When an O atom (bonded to 2 Ga and 1 Zn; 3.28 Å from the defect) at interstitial H (charge -1; as H on metal; nearest metals Zn at 1.6 Å, In at 1.9 Å, Zn at 2.5 Å, Ga at 3.5 Å and Ga at 3.5 Å) in InGaZnO₄ with an amorphous structure is calculated with r2SCAN (remark: not checked against measurements; a learned potential made the glass; usually not the lowest form at this charge; without the cell's charged background, about 0.2 eV higher per unit of positive charge; with the core hole its sign may differ), the initial-state O 1s binding-energy shift (relative to its element's mean in the defect-free film) is -0.62 eV and the initial-state O 1s binding-energy shift (relative to the same atom without the defect) is -0.40 eV.
We ran dielectric-dependent r2SCAN hybrid on r2SCAN geometries on O on P's site at the In core of the perfect 60° dislocation in indium phosphide InP (F4̄3m) (Burgers vector 1/2⟨110⟩, line along ⟨110⟩, glide plane (111), core structure: glide set, with a 5/7 ring and a single period, one defect per 16.7 Å of line) (remark: the same calculation in r2SCAN missed its lab check in Si; includes the potential of a charged line, which depends on the cell) and found that its binding energy to the dislocation (positive if they attract, charge +1) is 0.78 eV.
When the reaction Al(CH3CH(CH2)CH3)2(N(CH3)2)* → Al(CH3CH(CH2)CH3)(N(CH3)2)* + CH3CH(CH2)CH3* on Al-terminated D023-ZrAl3(110) is calculated with RPBE//rev-vdW-DF2 (remark: this method puts whole depositions too far uphill), the reaction energy (each species adsorbed separately) is -0.57 eV.
When the reaction Si-CH3 + HBr → Si-Br + CH4 of one molecule with one Si-CH3 bond in hydrogenated amorphous silicon carbide (a-SiC:H, 42 at.% H, Si₄₀C₄₄H₆₀ cell) (at one 1.88 Å bond picked for a low transition state, with the attacked Si bonded to 4 C, and the leaving C to 3 H and 1 Si at angles of 106°, 108° and 120° to the bond) is calculated with rev-vdW-DF2 on r2SCAN+rVV10 geometries (remark: not checked against measurements; the glass is a bond-switching model), the energy of the molecule beside the bond before it reacts (relative to the free gas and the empty glass) is 0.63 eV.